{"formula": "HfMoCN", "sg": "P3m1, no. 156", "case": "sheared by +4.5% between the [11-20] and [0001] axes", "xc": "DFT (PBE)", "DOS within ~0.2 eV of EF [states/eV per atom]": 0.374, "⟨vF⟩ [10⁵ m/s]": 3.821, "E_strained − E_unstrained [meV/atom]": 8.233, "tangential stress [GPa]": 5.340}
{"formula": "ordered In0.5Ga0.5S", "sg": "P4/mmm, no. 123", "xc": "DFT (PBE)", "DOS within ~0.2 eV of EF [states/eV per atom]": 0.390, "polycrystalline shear modulus in the Voigt-Reuss-Hill approximation [GPa]": 23.62, "E_Hill [GPa]": 62.85, "elastic tensor component C11 [GPa]": 92.84, "elastic tensor component C12 [GPa]": 49.76, "elastic tensor component C13 [GPa]": 40.72}
{"formula": "MoSnS2Se2", "case": "sheet, on the lattice of ZrSnS2Se2", "xc": "r2SCAN meta-GGA", "remark": "doubtful", "DOS within ~0.2 eV of EF [states/eV per atom]": 0.418}
{"formula": "EuNbO3", "sg": "Pm-3m, no. 221", "xc": "DFT-LDA", "remark": "doubtful", "DOS within ~0.2 eV of EF [states/eV per atom]": 0.305, "spin polarisation of the electronic states near the Fermi level [%]": 18.09}
{"formula": "AlAg", "sg": "Pm-3m, no. 221", "xc": "DFT (PBEsol)", "DOS within ~0.2 eV of EF [states/eV per atom]": 0.453, "⟨vF⟩ [10⁵ m/s]": 8.524}
{"formula": "TaMn3Zn4", "sg": "Cmmm, no. 65", "case": "-0.75% isotropic strain within the (100) plane", "xc": "DFT (PBEsol)", "DOS within ~0.2 eV of EF [states/eV per atom]": 0.654, "spin polarisation of the electronic states near the Fermi level [%]": -12.66, "largest single-site spin moment (m_max) [μ_B]": 2.875, "E_strained − E_unstrained [meV/atom]": 0.469, "half-trace of the in-plane stress tensor (compression negative) [GPa]": -0.725}
{"formula": "K2AgF4", "sg": "C2/m, no. 12", "xc": "optB88-vdW", "DOS within ~0.2 eV of EF [states/eV per atom]": 0.583}
{"formula": "NiAs-type MoN", "sg": "P63/mmc", "case": "-2% biaxial strain in the (0001) plane", "xc": "DFT (PBEsol)", "DOS within ~0.2 eV of EF [states/eV per atom]": 0.472, "⟨vF⟩ [10⁵ m/s]": 7.158, "E_strained − E_unstrained [meV/atom]": 18.69, "half-trace of the in-plane stress tensor (compression negative) [GPa]": -16.05}
{"formula": "ordered CdS0.5Se0.5", "sg": "Amm2, no. 38", "xc": "rVV10", "DOS within ~0.2 eV of EF [states/eV per atom]": 0.062}
{"formula": "Cd2Sn2STe3", "sg": "Pmmm", "case": "on the lattice of Ge2Sn2STe3", "xc": "DFT (PBEsol)", "DOS within ~0.2 eV of EF [states/eV per atom]": 0.223}
{"formula": "Ni3Au3Sn2", "sg": "R-3m, no. 166", "case": "+3% isotropic strain within the (10-10) plane", "xc": "DFT (PBEsol)", "DOS within ~0.2 eV of EF [states/eV per atom]": 0.451, "E_strained − E_unstrained [meV/atom]": 4.999, "half-trace of the in-plane stress tensor (compression negative) [GPa]": 2.459}
{"formula": "Sr2CdAlBi4", "sg": "I-4m2, no. 119", "case": "-1.5% isotropic strain within the (001) plane", "xc": "DFT (PBE)", "DOS within ~0.2 eV of EF [states/eV per atom]": 0.238, "E_strained − E_unstrained [meV/atom]": 3.326, "half-trace of the in-plane stress tensor (compression negative) [GPa]": -1.112}
{"formula": "MnFeAl2Sn2", "sg": "P-4m2, no. 115", "case": "-2.4% isotropic strain within the (001) plane", "xc": "DFT-LDA", "DOS within ~0.2 eV of EF [states/eV per atom]": 0.747, "spin polarisation of the electronic states near the Fermi level [%]": -55.41, "largest single-site spin moment (m_max) [μ_B]": 1.917}
{"formula": "SrAl2Si2", "sg": "P-3m1", "case": "-1% uniaxial strain along [0001]", "xc": "PW91", "DOS within ~0.2 eV of EF [states/eV per atom]": 0.139}
{"formula": "MoPt2", "sg": "Immm, no. 71", "case": "(001)-plane biaxial strain: +2.4%, cell clamped out of plane", "xc": "DFT (PBE)", "DOS within ~0.2 eV of EF [states/eV per atom]": 0.700, "⟨vF⟩ [10⁵ m/s]": 4.744, "E_strained − E_unstrained [meV/atom]": 33.04, "half-trace of the in-plane stress tensor (compression negative) [GPa]": 13.55}
{"formula": "CsCl-type CaTl", "case": "sheared by +3.38% between the [001] and [110] axes", "xc": "r2SCAN meta-GGA", "DOS within ~0.2 eV of EF [states/eV per atom]": 0.452, "⟨vF⟩ [10⁵ m/s]": 9.987, "E_strained − E_unstrained [meV/atom]": 3.329, "tangential stress [GPa]": 1.099}
{"formula": "ordered Hf0.25Zr0.75C", "sg": "P4/mmm, no. 123", "case": "(001)-plane biaxial strain: +1%, cell clamped out of plane", "xc": "DFT (PBE)", "DOS within ~0.2 eV of EF [states/eV per atom]": 0.147}
{"formula": "PbWSe4", "sg": "P2/m, no. 10", "case": "in the unit cell of SnWSe4", "xc": "DFT-LDA", "DOS within ~0.2 eV of EF [states/eV per atom]": 0.373}
{"formula": "Co2Pt2PdNi", "sg": "C2/m, no. 12", "case": "pressurized to 6 GPa", "xc": "DFT-LDA", "DOS within ~0.2 eV of EF [states/eV per atom]": 1.131, "spin polarisation of the electronic states near the Fermi level [%]": -52.01, "largest single-site spin moment (m_max) [μ_B]": 1.840}
{"formula": "LiPdGa2", "sg": "Fm-3m, no. 225", "case": "pressurized to 5 GPa", "xc": "DFT-LDA", "DOS within ~0.2 eV of EF [states/eV per atom]": 0.201, "⟨vF⟩ [10⁵ m/s]": 11.32}
{"formula": "L12 Pt3Ga", "sg": "Pm-3m", "xc": "DFT (PBEsol)", "DOS within ~0.2 eV of EF [states/eV per atom]": 0.626, "⟨vF⟩ [10⁵ m/s]": 3.542, "polycrystalline shear modulus in the Voigt-Reuss-Hill approximation [GPa]": 94.72, "E_Hill [GPa]": 252.3, "elastic tensor component C11 [GPa]": 348.0, "elastic tensor component C12 [GPa]": 201.4}
{"formula": "cubic perovskite BaNbO3", "sg": "Pm-3m", "case": "+1.5% uniaxial strain along [110]", "xc": "r2SCAN meta-GGA", "DOS within ~0.2 eV of EF [states/eV per atom]": 0.253, "E_strained − E_unstrained [meV/atom]": 2.231, "uniaxial tensile stress (negative in compression) [GPa]": 3.450}
{"formula": "B2 AuMg", "sg": "Pm-3m", "xc": "BLYP", "DOS within ~0.2 eV of EF [states/eV per atom]": 0.285, "polycrystalline shear modulus in the Voigt-Reuss-Hill approximation [GPa]": 34.96, "E_Hill [GPa]": 92.22, "elastic tensor component C11 [GPa]": 114.5, "elastic tensor component C12 [GPa]": 69.90, "elastic tensor component C44 [GPa]": 47.24}
{"formula": "SnGe3Te4", "sg": "Pm", "case": "-1% biaxial strain in the (001) plane", "xc": "vdW-DF", "remark": "doubtful", "DOS within ~0.2 eV of EF [states/eV per atom]": 0.034}
{"formula": "In3AuSn", "sg": "Cm, no. 8", "xc": "DFT-LDA", "DOS within ~0.2 eV of EF [states/eV per atom]": 0.475}
{"formula": "PtPb4", "sg": "P4/nbm, no. 125", "case": "(100)-plane biaxial strain: -2.25%, cell clamped out of plane", "xc": "DFT (PBEsol)", "DOS within ~0.2 eV of EF [states/eV per atom]": 0.475, "E_strained − E_unstrained [meV/atom]": 11.65, "half-trace of the in-plane stress tensor (compression negative) [GPa]": -3.281}
{"formula": "FePtPdNi", "sg": "Pmmm, no. 47", "case": "uniaxially strained by +2% along [001], zero transverse strain", "xc": "DFT (PBEsol)", "DOS within ~0.2 eV of EF [states/eV per atom]": 0.824, "⟨vF⟩ [10⁵ m/s]": 3.046, "spin polarisation of the electronic states near the Fermi level [%]": -58.21, "largest single-site spin moment (m_max) [μ_B]": 3.300}
{"formula": "ordered W0.8Mo0.2N", "sg": "P-6m2, no. 187", "case": "-1% isotropic strain within the (0001) plane", "xc": "DFT (PBE)", "DOS within ~0.2 eV of EF [states/eV per atom]": 0.504, "half-trace of the in-plane stress tensor (compression negative) [GPa]": -6.857}
{"formula": "Pb2NI", "sg": "R-3m, no. 166", "xc": "r2SCAN meta-GGA", "DOS within ~0.2 eV of EF [states/eV per atom]": 0.097}
{"formula": "ordered Ba0.5Sr0.5Si2", "sg": "P2/m, no. 10", "case": "+0.75% isotropic strain within the (010) plane", "xc": "DFT-LDA", "DOS within ~0.2 eV of EF [states/eV per atom]": 0.262, "E_strained − E_unstrained [meV/atom]": 0.928, "half-trace of the in-plane stress tensor (compression negative) [GPa]": 0.874}
{"formula": "β-In2Se3", "sg": "R-3m", "case": "-1.5% biaxial strain in the (0001) plane", "xc": "optB88-vdW", "remark": "doubtful", "DOS within ~0.2 eV of EF [states/eV per atom]": 0.102}
{"formula": "CuSn4", "sg": "Ccce", "xc": "DFT-LDA", "remark": "doubtful", "DOS within ~0.2 eV of EF [states/eV per atom]": 0.394}